{"formula": "MnPd4", "sg": "#87", "case": "(110) surface, film thickness 12.9 Å", "xc": "HSE06", "remark": "not the ground state", "net magnetic moment μ [μB/atom]": 1.1}
{"formula": "Fe5As", "sg": "#65", "case": "(010) surface, film thickness 5.9 Å", "xc": "BEEF-vdW", "net magnetic moment μ [μB/atom]": 1.9}